Computed values

| Compound | Space group | lab value | Theory | Result |
|---|---|---|---|---|
| fcc Sn | - | Sn (white tin (β, body-centred tetragonal), I41/amd): density = 7.3 g/cm³ | PBEsol | calculated density 7.409 g/cm3; avg. NN distance rNN 3.351 angstrom; a-axis length 4.739 angstrom; shortest Sn–X distance (X any atom) 3.351 angstrom |
| TiSi₃O₈ | Immm | - | PBE | calculated density 4.129 g/cm3; avg. NN distance rNN 1.798 angstrom; a-axis length 5.552 angstrom; unit-cell edge length b 6.081 angstrom; c 6.196 angstrom; average of the 6 shortest interatomic distances from the Ti site 1.931 angstrom |
| In₂AlBAs₄ | Cm | - | r2SCAN | calculated density 5.125 g/cm3; avg. NN distance rNN 2.327 angstrom; a-axis length 14.73 angstrom; unit-cell edge length b 3.977 angstrom; c 6.995 angstrom; conventional-cell β 116.2 degrees |
| NiMo₃ | P2/m | - | PBEsol | calculated density 10.11 g/cm3; avg. NN distance rNN 2.590 angstrom; a-axis length 2.590 angstrom; unit-cell edge length b 4.328 angstrom; c 5.148 angstrom; conventional-cell β 99.53 degrees |
| HfSn₃S₈ | P3̄m1 | - | PBE+D3(BJ) | calculated density 4.894 g/cm3; avg. NN distance rNN 2.567 angstrom; a-axis length 7.314 angstrom; c 5.794 angstrom; average of the 3 shortest interatomic distances from the S site 2.577 angstrom |
| YScN2 | Imma | - | PBEsol | calculated density 5.257 g/cm3; avg. NN distance rNN 2.315 angstrom; a-axis length 6.613 angstrom; unit-cell edge length b 9.357 angstrom; c 6.611 angstrom |
| Sn3CuO4 | P4mm | - | rVV10 | calculated density 5.800 g/cm3; avg. NN distance rNN 2.156 angstrom; a-axis length 3.884 angstrom; c 9.180 angstrom; average of the 4 shortest interatomic distances from the Cu site 1.975 angstrom |
| MgCdSn₂Sb₄ | I4̄ | - | PBEsol | calculated density 5.204 g/cm3; avg. NN distance rNN 2.809 angstrom; a-axis length 6.532 angstrom; c 12.88 angstrom; average of the 4 shortest interatomic distances from the Sb site 2.815 angstrom |